Substitutional N on the O site paired with substitutional C on the Si site in low quartz (SiO2) (charge 0, C1 symmetry, local vibrational mode: the 4th highest of 4, in a phonon gap) was studied in DFT (r2SCAN) (remark: may lie within the host's longitudinal optical band), where its kinetic energy distribution (KED) fraction for the C atom in the defect equals 0.21, its KE(O)/KE(mode) for O at 1.40 Å from defect C (maximum over 3 such atoms) equals 0.19, its fractional contribution of a nearby silicon atom to the kinetic energy of the mode (greater of 2 such contributions) equals 0.18, its kinetic energy distribution (KED) fraction for the N atom in the defect equals 0.14, its kinetic energy distribution (KED) fraction for the 2nd most contributing of 3 O atoms located 1.40 Å from the defect C equals 0.10 and its squared amplitude of the normalized mass-weighted eigenvector on a Si atom 1.74 Å from the defect N equals 0.05.

the reaction Ru(chd)(CO)2* → Ru(CO)2* + chd* on Ru(10-11) (chd: 1,3-cyclohexadiene) was studied in rev-vdW-DF2 (remark: this method missed its lab check; only an estimate, as no saddle converged), where its activation barrier relative to the adsorbed reactant equals 0.75 eV.

Within HSE06 ΔSCF on r2SCAN+rVV10 geometries, a C atom (in C2H6, which has no bond to the surface; bonded to 3 H and C; one of 2 alike) of reacted AlMe3 (split into CH3Al (on F) and C2H6 (with no bond to the surface)) on fluorinated monoclinic HfO2(-111), with 18.3 F per nm² (coverage 0.76 per nm²) (remark: not checked against measurements; the surface is metastable, as it has a lower form; other products may be lower) is found to have a C 1s CLS (reference: C bonded to 3 H and Al in TMAl gas) of 1.32 eV.

Within DFT (r2SCAN), an O atom (bonded to 1 In, 1 Ga and 2 Zn; 3.76 Å from the defect) at an O vacancy holding one H (charge +1; as H on metal; the missing O was bonded to 2 In and 1 Ga; nearest metals Ga at 1.9 Å, In at 2.1 Å, In at 2.5 Å, Ga at 3.5 Å and In at 3.5 Å) in amorphous InGaZnO4 (cooled at 270 K/ps) (remark: not checked against measurements; a learned potential made the glass; without the cell's charged background, about 0.2 eV higher per unit of positive charge; with the core hole its sign may differ) is found to have an O 1s binding energy shift without final-state effects, relative to the O average in the defect-free film of 0.69 eV and an initial-state chemical shift of the O 1s XPS binding energy from the same atom's defect-free value of 0.06 eV.

The reaction C6H13S* + H2O → HexSH + OH* at a full inhibitor layer of hexanethiol (bound by HexSH → C6H13S* + ½ H2; 6.1 per nm²) on clean (111) facet of Cu (1.48 nm² cell) was studied in r2SCAN+rVV10, where its Bader charge of the reacting S atom at the transition state equals -0.23 e, its Bader charge of the reacting O atom at the transition state equals -1.18 e and its Bader charge of the reacting H atom at the transition state equals 0.22 e.

Within DD-r2SCAN, a H interstitial defect paired with a lattice vacancy in diamond cubic Si (Fd-3m, cubic) (net spin 0 μB at charge +1 and 1 μB at charge 0) (remark: such values missed their lab check) is found to have a reorganization energy in charge state +1, from the optimized geometry of charge state 0 of 0.14 eV, a Huang–Rhys factor for lattice relaxation after the charge-state change 0 → +1, evaluated in charge state +1 of 11, an accepting-mode phonon energy ħΩ for charge state +1, along the +1/0 configuration coordinate of 13 meV, a reorganization energy in charge state 0, from the optimized geometry of charge state +1 of 0.11 eV, a Huang–Rhys factor for lattice relaxation after the charge-state change +1 → 0, evaluated in charge state 0 of 8.4 and an accepting-mode phonon energy ħΩ for charge state 0, along the +1/0 configuration coordinate of 13 meV.

Within RPBE on rescaled rev-vdW-DF2 geometries, a substitutional N atom in the top layer of Mo(111) (N relaxes off the site) (remark: the same calculation in rev-vdW-DF2 missed its lab check on pure metals) is found to have a ΔE for host + NH3(g) → host with N in place of one Mo + 3/2 H2(g) + Mo(s) of 0.13 eV and an E_seg (vs. equivalent site 5.2 Å deep, negative when this site is preferred) of -2.71 eV.

Within LAK on r2SCAN geometries, a Ga atom (bonded to 4 O at 1.83 to 1.87 Å) in amorphous oxide with a metal composition of In:Ga:Zn = 2:1:3 (defect-free, quenched sample 1) (remark: such values missed their lab check; a learned potential made the glass) is found to have a gallium-71 quadrupolar coupling C_Q of 11.8 MHz.

a substrate-free ultrathin film of anatase-type TiO2 (parent space group I41/amd, (112) orientation, 6 cation layers) (with 1 × (O replaced by 2 Cl) on each face per 29 Å² cell) was studied in r2SCAN+rVV10 (remark: the same calculation in HSE06 missed its lab check; the k-mesh can miss a band edge), where its IP (bulk VBM, average of both sides) equals 8.82 eV.

Within transition-state theory on r2SCAN+rVV10, the reaction N-H* + MoO2Cl2 → N-MoO2Cl* + HCl at a full inhibitor layer of benzenethiol (bound by PhSH + NH2* → C6H5S* + NH3; 3.4 per nm²), less one molecule per cell, on a-Si3N4 with 4.3 NH2/nm² and 4.3 NH/nm² (1.16 nm² cell, gas at 10 Pa) (remark: not checked against measurements; its edge-sharing tetrahedra may be unusually reactive; one patch of a glass that a learned potential made; other bonds change too; the slab has a lower form; with estimated vibrations) is found to have a log10(k_−1/s⁻¹) for the reverse step at 400 °C of 6.3, an Arrhenius activation energy for product desorption into the gas phase at 400 °C of 0.74 eV, a log10 of the pre-exponential factor for product desorption in s⁻¹ at 400 °C of 15.1 and a log10 k_des (k_des in s⁻¹) for the gaseous product at 400 °C of 9.6.

Ni on Mg's site in MgO (Fm-3m) (neutral, 2 unpaired electrons) was studied in DFT (PBEsol), where its Ni–O distance to the 6 nearest O neighbors equals 2.11 Å and its harmonic nickel–oxygen stretch constant for the 6 closest oxygen atoms equals 2.0 eV/Å².